At the r2SCAN+rVV10 level, an isolated sheet of TlHCl₂ (#11) (1-layer-thick film) shows a distance between the outermost atomic planes of 8.733 angstrom and a lattice parameter a of 4.316 angstrom. According to PBEsol+SOC, a tellurium-for-bromine substitution in NaBrF₂ (#194) (1 out of 8) (remark: doubtful: the moment doesn't fit the electron count, so bands are partly filled on this k-mesh) has a total magnetization of the cell of 0.775 μB, a maximum local spin moment of 0.338 μB and a largest orbital moment magnitude on any atom of 0.139 μB. According to PET-OMAD-S (machine-learned potential), a neutral missing chlorine atom (site 2 of 3) in Hg₂AsCl₂ (#12) (40-atom host supercell, chemical potentials taken from the elemental phases) (remark: doubtful: a label or description may not fit the structure that was computed) has a formation energy of 1.03 eV. At the DFT (PBEsol) level, CuSnBiSe₃ (#11) (remark: without LO-TO splitting) shows an ω_max(Γ) of 174 cm-1. At the DFT (PBEsol) level, La₃ScAs₄Te₄ (#6) shows a ΔE_mix vs. Pnma ScAsTe and Pnma LaAsTe of 18.51 meV/atom. According to DFT (r2SCAN), Ti₄NbGe₃ (101) (#140) (11.3 Å thick film) has a surface energy σ of 1.85 J/m2. According to DFT (r2SCAN), FeCo5Pd (R3m) (remark: doubtful: it includes the strain energy of another functional's geometry) has a formation energy from the elements of 0.06 eV per atom. At the DFT (LDA) level, CaCu₂Ge (10-10) (#194) (3.6 Å thick film) (remark: doubtful) shows a N(E) within ~0.2 eV of EF of 0.395 states/eV per atom.